compound; symmetry; case; theory; remark; result
the aqueous cleavage of the Zr-O bond of ZrF3-OZr(OH)3 (a cluster model of ZrO2) by HF with H3O⁺; -; 3 further explicit waters, etchant at 1 mol/L, its parts already together, a path on which the metal first binds the new group; r2SCAN-D4/SMD//B3LYP-D4; "this method missed its lab check; includes the metal's uptake of water; the metal may hold too few waters; forms with a further bridge, which can be much lower, were left out"; "Gibbs energy of activation for TS1 measured from the separated reactants (Zr-F formation and H transfer, 25 °C) -95.0 kJ mol⁻¹; Gibbs energy with respect to the infinitely separated reactants of the intermediate with the bond intact and a new group other than water coordinated to the metal at 25 °C -159.2 kJ mol⁻¹; ΔG‡(TS2) with respect to the separated reactants for Zr–O bond scission at 25 °C -120.5 kJ mol⁻¹"
cubic BN (F-43m) with a 1.56% Se fraction on the N sublattice (1.3×10²¹ cm⁻³); -; regularly spaced neutral dopants, constrained to the pristine r2SCAN cell, no SO coupling; TASK on r2SCAN geometries; not checked against measurements; Fermi level position above the CBM 0.468 eV
intermediate in the aqueous oxidation of the Si-C bond of Si(OH)F2-CH2SiH3 (a cluster model of SiC or SiCO) by H2SO5; -; "3 further explicit waters, etchant at 1 mol/L, its parts already together, multistep oxidation; at this point: adduct"; ωB97M-V/SMD//B3LYP-D4; -; "Wiberg index of the scissile Si–C bond to the leaving group 0.77; IAO net charge q(Si) of the central atom 1.88 e; q_IAO(leaving C) -1.13 e"
amorphous Ga-Zn mixed oxide with a molar Ga-to-Zn ratio of 2:1; -; "Ga atom (bonded to 4 O; 4.00 Å from the defect) at an O vacancy (charge 0; the missing O was bonded to 2 Ga and 2 Zn; nearest metals Zn at 2.1 Å, Ga at 2.2 Å, Ga at 2.2 Å, Zn at 2.3 Å and Ga at 3.5 Å)"; HSE06 on r2SCAN geometries; "such values missed their lab check; a learned potential made the glass; the sign means little, as η is near 1"; ⁷¹Ga quadrupolar coupling constant C_Q 18.7 MHz
ferroelectric orthorhombic HfO2; -; La replacing Hf, charge 0, spin 1/2, about C1 symmetry, nucleus: Hf with 7 O at 2.03 to 2.27 Å, 4.01 Å from the atom with the most spin; PBEsol on HSE06 geometries; "a lower, rearranged state exists; the electron may be partly the host's own"; spin density integrated over the atom's Voronoi cell 0.008 electrons
alpha-Al2O3; R-3c; Te on O's site, net spin 1 μB at charge -1 and 0 μB at charge -2; HISS; "one charge is never the lowest (negative U); such barriers missed their lab check, and real ones can be far lower"; "classical electron capture barrier at charge -1 from the configuration coordinate diagram 0.14 eV; non-radiative electron-capture barrier by Marcus theory, starting from charge state -1 0.13 eV"
baddeleyite (ZrO2); -; Sc replacing Zr, charge 0, spin 1/2, about C1 symmetry, nucleus: O with 3 Zr at 2.05 to 2.21 Å, 2.7 Å from the atom with the most spin; HSE06; a lower, rearranged state exists; "¹⁷O HFC principal value A_ii (lowest in magnitude) -0.94 MHz; principal component of A(¹⁷O) with the second-largest magnitude -1.38 MHz; ¹⁷O A-tensor eigenvalue of largest magnitude -30.6 MHz; core-polarization contribution to the ¹⁷O isotropic hyperfine coupling constant 8.25 MHz"
La2Si2O7 in the amorphous state; -; one Ar atom, solute at rest in its lowest-energy site in one amorphous cell, centred 1.57 Å from the nearest atom of the solute-free host, minimum solute–host separation r(Ar–O) = 3.03 Å; r2SCAN+rVV10; "a learned potential made the glass; bonds of the glass change"; "q_Bader(Ar) -0.02 e; Δr_max of the host atoms 2.11 Å; deformation energy of the glass 0.69 eV; residual E_strain (gas removed) 0.59 eV"
pristine Ru(0001); -; "surface Ru atom (bonded to 9 Ru, and to Hf of the adsorbate; 0.1 Å below the adsorbate-free surface's top heavy atom) beside intact adsorbed Hf(OtBu)4, 0.63 nm⁻² coverage"; RPBE ΔSCF on r2SCAN+rVV10 geometries; its lab check passed, but had no case like this; "Ru 3d5/2 core-level binding energy relative to E_F (calibrated against one experimental peak) 279.52 eV; ΔBE(Ru 3d5/2) vs. the substrate peak -0.48 eV"
cubic TaC; Fm-3m, no. 225; In diffusion via vacancies, substituting for C, as a complex with a vacant C site; optB86b-vdW on r2SCAN geometries; not checked against measurements; solute–vacancy binding enthalpy at 0 K (positive when the pair is bound) 0.22 eV
the reaction SiH2Cl2* → SiHCl2* + H* on Ni-terminated δ-Ni2Si(100) (axes b < a < c) precovered with 2.9 CH2CHCH2 per nm²; -; 1.05 nm² cell; RPBE//rev-vdW-DF2; "not checked against measurements; the layer rearranges into a higher form than its reference, and a lower one may exist"; ΔE of reaction with adsorbates at infinite separation 0.11 eV
Be at the Σ3 (111)[1-10] symmetric tilt grain boundary in bcc Mo; -; one solute atom per 0.69 nm²; PBEsol; only its sign in r2SCAN was checked against measurements; Rice-Wang strengthening energy per solute atom (positive = strengthening, negative = embrittling), solute in its most stable site on either fracture surface 0.31 eV
H loss from adsorbed Mo(NH3)I3 to give Mo(NH2)I3* and H* on β-Mo2N(001) with Mo/N termination; -; -; r2SCAN+rVV10//rev-vdW-DF2; "the same calculation in rev-vdW-DF2 missed its lab check; may include the slab's own magnetism; close to its periodic image, so may depend on the cell's size; only an estimate, as no saddle converged"; E_TS − E_IS, with the adsorbed reactant as initial state 0.54 eV
m-ZrO2 (-111) slab in vacuum (P21/c, 6 cation layers); -; bare, doped with 1 La for Zr and 1 F for O per 44 Å² cell, dopants in the outermost cation layer; r2SCAN+rVV10; not checked against measurements; "dopant-induced mean bond-vector change of cation layer 1 (layers counted from the face near the dopants) 0.29 Å; dopant-induced mean bond-vector change of cation layer 2 (layers counted from the face near the dopants) 0.07 Å; dopant-induced mean bond-vector change of cation layer 3 (layers counted from the face near the dopants) 0.02 Å; dopant-induced mean bond-vector change of cation layer 4 (layers counted from the face near the dopants) 0.01 Å; dopant-induced mean bond-vector change of cation layer 5 (layers counted from the face near the dopants) 0.00 Å; dopant-induced mean bond-vector change of cation layer 6 (layers counted from the face near the dopants) 0.00 Å"
Si(111)-(2×2) adatom and rest-atom structure, clean; -; etch step COF2(g) → COF (on 1 Si) + F (on 1 Si) (COF2 breaking its C-F bond), 1.54 nm^2 surface supercell; RPBE//r2SCAN+rVV10; "not checked against measurements; a barrierless path may exist; a higher saddle may lie on the way; other bonds change too; the path starts from an adduct; the saddle covers only a later part of the step; the saddle covers only part of the step"; reverse reaction barrier 2.81 eV
diffusion of the pair of substitutional Al and a vacancy on Co sites in bulk fluorite CoSi2; -; -; r2SCAN; "not checked against measurements; the defect's lowest form includes an antisite, and might come apart; a path might leave an antisite behind; may depend on the cell's width"; barrier to migration 2.70 eV
gas-phase ion-pair formation e⁻ + SeCl(NHtBu) → SeCl⁻ + NHtBu⁺ (rearranged) + e⁻; -; -; PBE0-D3(BJ)//ωB97X-D3(BJ); not checked against measurements; thermodynamic threshold energy at 0 K 5.12 eV
aqueous conversion of [Co(C2H3O2)(OH)(H2O)4]⁺ (octahedral, singlet, ligand bound by 1 carboxyl O) to [Co(C2H3O2)(OH)(H2O)3]⁺ (octahedral, quintet, ligand bound by 2 carboxyl O); -; "balanced by liquid water; ligand, in any protonation state: acetate"; ωB97M-V/SMD//B3LYP-D4 with no outer waters; not checked against measurements; standard-state Gibbs free energy change (25 °C) 13.3 kJ mol⁻¹
wurtzite GaN; P63mc; Si on Ga's site next to interstitial N, charge +1, spin 1/2, about Cs symmetry, nucleus: Ga with 4 N at 1.96 Å, 2.9 Å from the atom with the most spin; HSE06; the sign means little, as η is near 1; "e²qQ/h for ⁶⁹Ga 4.03 MHz; asymmetry parameter η 0.98"
reactant complex of the gas-phase protolysis Ti(CH3CH(CH3)O)4 + HCl → Ti(CH3CH(CH3)O)3Cl + CH3CH(CH3)OH; -; total electron spin 0; ωB97X-D3(BJ); -; "length of the Ti–O bond that is cleaved in the reaction 1.85 Å; titanium-oxygen bond order from Mayer analysis for the bond that the reaction breaks 0.78; length of the H–Cl bond that is cleaved in the reaction 1.33 Å; hydrogen-chlorine bond order from Mayer analysis for the bond that the reaction breaks 0.87; Ti–Cl distance (bond formed in the reaction) 4.13 Å; MBO(Ti–Cl) for the bond formed during the reaction 0.04"
α-quartz SiO2(0001), F coverage 9.7 nm⁻², following replacement of 1.4 O nm⁻² with 2 F per replaced O; -; removal of one surface atom as SiF4(g), 1.44 nm^2 surface supercell; r2SCAN+rVV10; "not checked against measurements; an upper bound"; removal energy at the easiest site found, with any ligands taken from the surface 2.06 eV
Mg-Zr co-doped h-BN-like GaN (8.33% Mg, 8.33% Zr of cation sites), constrained to be planar; -; film constrained in plane to the (0001) net of the wurtzite phase, equibiaxial strain 0%, alloy modeled by one Ga40Mg4Zr4N48 SQS; r2SCAN+rVV10; -; "cell volume normalised by the number of cation sites 22.48 Å3; c/a lattice parameter ratio 1.538; average in-plane stress (positive = tensile, negative = compressive) -18.2 GPa"
GaAlAs2 (P-4m2) with Zn on 3.12% of the Al sites (3.4×10²⁰ cm⁻³); -; ordered alloy, periodic array of neutral dopants, at the undoped r2SCAN lattice, no spin-orbit coupling; LAK on r2SCAN geometries; not checked against measurements; impurity potential seen by holes 0.17 eV from E_V at a crystal momentum transfer of 0.48 Å⁻¹ (rms matrix element × V_cell) 51 eV Å³
pristine TiN(100); -; "F atom (bonded to Ti of the surface; one of 3 alike) of reacted SF4 (split into FS (on Ti) and 3 × F (on Ti)), 0.86 nm⁻² coverage"; r2SCAN+rVV10; other products may be lower; "r(F_ads–Ti_surf) 1.79 Å; height h above the top non-H atom of the adsorbate-free slab 1.9 Å"
clean W(110) + 3.5 F/nm²; -; recoil ejection of WF from the surface, kick along the outward normal to the group WF as a whole with ligands that it shared with its neighbours, which has 10 W-W and 1 F-W bonds to the surface and whose W lies 1.57 Å below the highest atom, 0.85 nm² cell at 0 K; r2SCAN; -; "average W-W bond length to the surface before the kick 2.90 Å; bond length d_F–W to the substrate before the impulse 2.10 Å; intragroup W-F bond length before the kick 2.14 Å; total Bader charge of the group before recoil -0.46 e; QTAIM charge of the kicked W atom prior to the kick 0.22 e; average QTAIM charge of the W atoms directly bonded to it before the impulse 0.09 e"
NiAl; Pm-3m; Sb on Ni's site, rich limits set by the pure elements or spontaneous vacancies, ignoring other compounds; PBEsol on r2SCAN geometries; "not checked against measurements; may not be converged with the cell's size"; "solution energy of Sb under Ni-rich conditions, relative to bulk Sb 3.95 eV; solution energy of Sb under Al-rich conditions, relative to bulk Sb 2.84 eV"
O_i defect in amorphous In-Ga oxide, cation ratio In:Ga = 3:1; -; site whose q = 0 relaxed structure is a peroxide, cation distances 2.07 Å (Ga), 2.25 Å (In) and 2.61 Å (In) for one O, 2.05 and 2.19 Å (both In) for the other, n-type limit with E_F at the CBM, ½O2 reservoir; r2SCAN; "a learned potential made the glass; not checked against measurements, and a related check on crystals missed; one site in one model; includes a lasting rearrangement of the glass"; energy of formation for charge state -2 -0.13 eV
InP (F-43m) with Hg on 6.25% of the In sites (1.2×10²¹ cm⁻³); -; periodic array of neutral dopants, at the undoped r2SCAN+rVV10 lattice, site symmetry -43m; r2SCAN; not checked against measurements; "interatomic distance from Hg averaged over its first nearest neighbors (1NN) 2.544 Å; Hg offset from the regular lattice position 0.00 Å; average bond length of the replaced host atom before doping 2.549 Å"
AlAs; F-43m; interstitial Cu at the As core of the perfect 60° dislocation, Burgers vector 1/2⟨110⟩, line along ⟨110⟩, glide plane (111), core structure: glide set, with a 5/7 ring and a single period, one defect per 16.1 Å of line; r2SCAN; -; "nearest-neighbor distance of Cu at the dislocation core, charge state +1 2.27 Å; q_Löwdin(Cu) at the dislocation core, defect charge q = +1 0.72 e; distance of the lowest-energy site from the dislocation core centre, charge state +1 0.7 Å; Voronoi excess volume, before segregation, of its most favourable core site at charge +1 0.5 %"
In-vacancy defect close to the Al2O3-on-In0.5Ga0.5As(001) interface (In0.5Ga0.5As termination: As); -; 2.3 Å into the In0.5Ga0.5As from interface 2, lower As-terminated (001) In0.5Ga0.5As surface against Al2O3, 4 As nearest neighbours; HSE06; one site in one model; "total spin magnetisation in charge state -2 1 μ_B; minimum As–As distance across the vacancy (q = -2) 3.33 Å; largest local magnetic moment by Hirshfeld analysis, on As, charge state -2 0.75 μ_B"
amorphous In-Ga mixed oxide with a molar In-to-Ga ratio of 1:2; -; "H atom (of a hydroxyl; nearest O at 0.973 and 1.96 Å; its O has Ga at 1.90 Å (which has 3 O), Ga at 1.94 Å (5 O)) at interstitial H (charge -1; as a hydroxyl; nearest metals Ga at 2.5 Å, Ga at 2.6 Å, In at 2.8 Å, In at 3.0 Å and In at 3.1 Å)"; r2SCAN; "such values missed their lab check, which had only other elements; a learned potential made the glass; metals trap two of the electrons, and in HSE06 such forms are almost never as stable as charge +1; includes a lasting rearrangement of the glass"; "C_Q(²H) 0.263 MHz; electric field gradient asymmetry parameter 0.10"
gaseous SeHPh; -; name: hydrido(phenyl)selenium; G0W0@ωB97X-D3(BJ)//ωB97X-D3(BJ); -; "binding energy of occupied level 1, counted from the highest, with levels of like energy grouped 8.2 eV; binding energy of occupied level 2, counted from the highest, with levels of like energy grouped 9.4 eV; binding energy of occupied level 3, counted from the highest, with levels of like energy grouped 10.4 eV; binding energy of occupied level 4, counted from the highest, with levels of like energy grouped 11.5 eV; binding energy of occupied level 5, counted from the highest, with levels of like energy grouped 12.5 eV; binding energy of occupied level 6, counted from the highest, with levels of like energy grouped 13.0 eV"